Computed values

Within r2SCAN + T-matrix and Boltzmann transport, a Nb-for-In substitution (Nb_In) in zincblende InAs (charge state +1, 1 unpaired electron, free-carrier scattering neglected, defect concentration 1 × 10²⁰ cm⁻³) (remark: this method missed its lab check on dopants that give free carriers; leaves out scattering by the defect's spin or reorientation; the host's gap nearly or wholly closes in this functional; sensitive to a small gap between the defect's levels) is found to have a mean phonon-defect scattering rate from the mass change alone (0.5 THz) of 0.0024 ns⁻¹, a mean phonon-defect scattering rate from the mass change alone (1 THz) of 0.065 ns⁻¹, a mean phonon-defect scattering rate from the mass change alone (1.5 THz) of 1.3 ns⁻¹ and a mean phonon-defect scattering rate from the mass change alone (2 THz) of 2.3 ns⁻¹.
A Si-for-Se substitution (Si_Se) in zincblende ZnSe (F4̄3m, cubic) (neutral defect with 2 unpaired electrons, concentration 1 × 10²⁰ cm⁻³) was studied in r2SCAN + T-matrix and Boltzmann transport (remark: this method missed its lab check; leaves out scattering by the defect's spin or reorientation; rough, as its electronic state depends on the k-points), where its mean phonon-defect scattering rate from the mass change alone (0.5 THz) equals 0.010 ns⁻¹, its mean phonon-defect scattering rate from the mass change alone (1 THz) equals 0.18 ns⁻¹, its mean phonon-defect scattering rate from the mass change alone (1.5 THz) equals 1.1 ns⁻¹, its mean phonon-defect scattering rate from the mass change alone (2 THz) equals 5.5 ns⁻¹ and its mean phonon-defect scattering rate from the mass change alone (3 THz) equals 14 ns⁻¹.
A Co-for-Ga substitution (Co_Ga) in zincblende GaSb (1 × 10^20 defects per cm^3, each with charge -1 and 3 unpaired electrons, no phonon scattering by free carriers) was studied in PBEsol (partly with r2SCAN force constants) + T-matrix and Boltzmann transport (remark: the same calculation in r2SCAN missed its lab check on dopants that give free carriers; leaves out scattering by the defect's spin or reorientation; the host's gap nearly or wholly closes in this functional), where its mean phonon-defect scattering rate from the mass change alone (0.5 THz) equals 0.00056 ns⁻¹, its mean phonon-defect scattering rate from the mass change alone (1 THz) equals 0.015 ns⁻¹, its mean phonon-defect scattering rate from the mass change alone (1.5 THz) equals 0.32 ns⁻¹, its mean phonon-defect scattering rate from the mass change alone (2 THz) equals 0.47 ns⁻¹ and its mean phonon-defect scattering rate from the mass change alone (3 THz) equals 0.071 ns⁻¹.
Within HSE06 (partly with r2SCAN force constants) + T-matrix and Boltzmann transport, a B-for-O substitution (B_O) in periclase (MgO) (neutral defect with 3 unpaired electrons, concentration 1 × 10²⁰ cm⁻³) (remark: the same calculation in r2SCAN missed its lab check; leaves out scattering by the defect's spin or reorientation) is found to have a mean phonon-defect scattering rate from the mass change alone (2 THz) of 0.0037 ns⁻¹, a mean phonon-defect scattering rate from the mass change alone (3 THz) of 0.018 ns⁻¹, a mean phonon-defect scattering rate from the mass change alone (4 THz) of 0.051 ns⁻¹, a mean phonon-defect scattering rate from the mass change alone (6 THz) of 0.20 ns⁻¹, a mean phonon-defect scattering rate from the mass change alone (8 THz) of 0.28 ns⁻¹ and a mean phonon-defect scattering rate from the mass change alone (12 THz) of 10 ns⁻¹.
A C-for-N substitution (C_N) in wurtzite InN (P6₃mc, hexagonal) (uncharged, spin moment 1 μ_B per defect, 1e20 defects per cm³) was studied in r2SCAN + T-matrix and Boltzmann transport (remark: this method missed its lab check; leaves out scattering by the defect's spin or reorientation; rough, as its electronic state depends on the k-points; sensitive to a small gap between the defect's levels), where its mean phonon-defect scattering rate from the mass change alone (0.5 THz) equals 6e-06 ns⁻¹, its mean phonon-defect scattering rate from the mass change alone (1 THz) equals 9.3e-05 ns⁻¹, its mean phonon-defect scattering rate from the mass change alone (1.5 THz) equals 0.00046 ns⁻¹, its mean phonon-defect scattering rate from the mass change alone (2 THz) equals 0.0015 ns⁻¹, its mean phonon-defect scattering rate from the mass change alone (3 THz) equals 0.0098 ns⁻¹ and its mean phonon-defect scattering rate from the mass change alone (4 THz) equals 0.0069 ns⁻¹.
A La-for-Ga substitution (La_Ga) in wurtzite GaN (P6₃mc, hexagonal) (charge state +1, 1 unpaired electron, free-carrier scattering neglected, defect concentration 1 × 10²⁰ cm⁻³) was studied in r2SCAN + T-matrix and Boltzmann transport (remark: this method missed its lab check on dopants that give free carriers; leaves out scattering by the defect's spin or reorientation; rough, as its electronic state depends on the k-points; sensitive to a small gap between the defect's levels), where its mean phonon-defect scattering rate from the mass change alone (1 THz) equals 0.048 ns⁻¹, its mean phonon-defect scattering rate from the mass change alone (1.5 THz) equals 0.28 ns⁻¹, its mean phonon-defect scattering rate from the mass change alone (2 THz) equals 1.1 ns⁻¹, its mean phonon-defect scattering rate from the mass change alone (3 THz) equals 13 ns⁻¹, its mean phonon-defect scattering rate from the mass change alone (4 THz) equals 73 ns⁻¹ and its mean phonon-defect scattering rate from the mass change alone (6 THz) equals 26 ns⁻¹.
An As-for-O substitution (As_O) in rutile SnO₂ (charge state +3, off-site As (interstitial–vacancy-like), free-carrier scattering neglected, defect concentration 1×10²⁰ cm⁻³) was studied in HSE06 (partly with r2SCAN force constants) + T-matrix and Boltzmann transport (remark: the same calculation in r2SCAN missed its lab check on dopants that give free carriers), where its mean phonon-defect scattering rate from the mass change alone (1.5 THz) equals 0.21 ns⁻¹, its mean phonon-defect scattering rate from the mass change alone (2 THz) equals 0.77 ns⁻¹, its mean phonon-defect scattering rate from the mass change alone (3 THz) equals 13 ns⁻¹, its mean phonon-defect scattering rate from the mass change alone (4 THz) equals 15 ns⁻¹, its mean phonon-defect scattering rate from the mass change alone (6 THz) equals 24 ns⁻¹ and its mean phonon-defect scattering rate from the mass change alone (8 THz) equals 25 ns⁻¹.
Within PBEsol (partly with r2SCAN force constants) + T-matrix and Boltzmann transport, a P-for-Ga substitution (P_Ga) in ZnInGaO₄ (zinc indium gallium oxide) (R3m, rhombohedral) (ordered approximant, net defect charge +2 e, 1×10²⁶ defects/m³, e-ph scattering omitted) (remark: the same calculation in r2SCAN missed its lab check on dopants that give free carriers; the real, disordered material conducts heat much less well) is found to have a mean phonon-defect scattering rate from the mass change alone (1 THz) of 0.031 ns⁻¹ and a mean phonon-defect scattering rate from the mass change alone (1.5 THz) of 0.17 ns⁻¹.
Within HSE06 (partly with r2SCAN force constants) + T-matrix and Boltzmann transport, a Sb-for-Zn substitution (Sb_Zn) in wurtzite ZnO (P6₃mc, hexagonal) (charge state +2, 1 unpaired electron, free-carrier scattering neglected, defect concentration 1 × 10²⁰ cm⁻³) (remark: the same calculation in r2SCAN missed its lab check on dopants that give free carriers; leaves out scattering by the defect's spin or reorientation; the longest shear waves are probably too slow) is found to have a mean phonon-defect scattering rate from the mass change alone (0.5 THz) of 0.0083 ns⁻¹ and a mean phonon-defect scattering rate from the mass change alone (1 THz) of 0.14 ns⁻¹.
Within PBEsol (partly with r2SCAN force constants) + T-matrix and Boltzmann transport, a C-for-O substitution (C_O) in rutile GeO₂ (P4₂/mnm, tetragonal) (charge state -1, 1 unpaired electron, free-carrier scattering neglected, defect concentration 1 × 10²⁰ cm⁻³) (remark: the same calculation in r2SCAN missed its lab check on dopants that give free carriers; leaves out scattering by the defect's spin or reorientation) is found to have a mean phonon-defect scattering rate from the mass change alone (1.5 THz) of 0.00056 ns⁻¹, a mean phonon-defect scattering rate from the mass change alone (2 THz) of 0.0017 ns⁻¹, a mean phonon-defect scattering rate from the mass change alone (3 THz) of 0.0076 ns⁻¹, a mean phonon-defect scattering rate from the mass change alone (4 THz) of 0.020 ns⁻¹, a mean phonon-defect scattering rate from the mass change alone (6 THz) of 0.28 ns⁻¹ and a mean phonon-defect scattering rate from the mass change alone (8 THz) of 1.3 ns⁻¹.